Computed values

the gas-phase reaction In(OiPr)3 + NH3 → In(NH2)(OiPr)2 + iPrOH by transition-state theory on CCSD(T)//PBE0-D3(BJ) (remark: not checked against measurements; the saddle lies below the separated products; the reactants first form a complex; the barrier from the reactants' complex may be much higher) => log10(k′/s⁻¹), with k′ the pseudo-first-order rate constant at 100 Pa co-reactant and 200 °C 6.0, log10(k′/s⁻¹), with k′ the pseudo-first-order rate constant at 100 Pa co-reactant and 300 °C 5.4, log10(k′/s⁻¹), with k′ the pseudo-first-order rate constant at 100 Pa co-reactant and 400 °C 5.0
gas-phase reaction IrCl3 + H2 → IrHCl2 + HCl by transition-state theory on r2SCAN-D4//ωB97M-V (remark: not checked against measurements; oxidative addition wasn't searched) => log10(k′/s⁻¹), with k′ the pseudo-first-order rate constant at 100 Pa co-reactant and 200 °C 2.0, log10(k′/s⁻¹), with k′ the pseudo-first-order rate constant at 100 Pa co-reactant and 300 °C 2.5, log10(k′/s⁻¹), with k′ the pseudo-first-order rate constant at 100 Pa co-reactant and 400 °C 2.8
gas-phase reaction HfH4 + H2S → HfH3(SH) + H2 by transition-state theory on r2SCAN-D4//PBE0-D3(BJ) (remark: not checked against measurements; the reactants first form a complex; the barrier from the reactants' complex may be much higher; at the collision or kT/h limit) => log10(k′/s⁻¹), with k′ the pseudo-first-order rate constant at 100 Pa co-reactant and 200 °C 6.9, log10(k′/s⁻¹), with k′ the pseudo-first-order rate constant at 100 Pa co-reactant and 300 °C 6.8, log10(k′/s⁻¹), with k′ the pseudo-first-order rate constant at 100 Pa co-reactant and 400 °C 6.8
gas-phase reaction Sb(OiPr)3 + NH3 → Sb(NH2)(OiPr)2 + iPrOH by transition-state theory on PBE0-D3(BJ) (remark: not checked against measurements; the barrier from the reactants' complex may be much higher) => log10(k′/s⁻¹), with k′ the pseudo-first-order rate constant at 100 Pa co-reactant and 200 °C -3.3, log10(k′/s⁻¹), with k′ the pseudo-first-order rate constant at 100 Pa co-reactant and 300 °C -2.3, log10(k′/s⁻¹), with k′ the pseudo-first-order rate constant at 100 Pa co-reactant and 400 °C -1.7